Calculated properties

r2SCAN with HSE06 band edges predicts that a barium antisite on the sodium site (Ba_Na) in NaBaP3O9 (P2_12_12_1, #19) (in the growth that favours it most) has a defect formation energy of the +1 charge state for EF at the valence band edge of -2.94 eV, a defect formation energy of the 0 charge state for EF at the valence band edge of 2.76 eV and a defect formation energy of the -1 charge state for EF at the valence band edge of 7.53 eV. r2SCAN predicts that Ba2Pd6AuB (R-3m) has an EFG Vzz (Ba) of -0.16 ×10²¹ V/m², an unsigned quadrupole coupling constant (QCC) of Ba of 0.887 MHz and a highest nuclear quadrupole resonance frequency of barium of 0.444 MHz.